formula  symmetry  system  theory  remark  mean atomic volume [Å³ per atom]
MnPt4Ru5  P4/mmm, No. 123  -  DFT (PBEsol)  not the ground state; doubtful  14
MgCN2  R-3m, No. 166  -3% axial strain in the [0001] direction  r2SCAN meta-GGA  -  11
AsIn2AlO6  R3, No. 146  -  CHGNet 0.3.0 (machine-learned potential)  -  13
CrVN  P-31m, No. 162  -  r2SCAN meta-GGA  -  10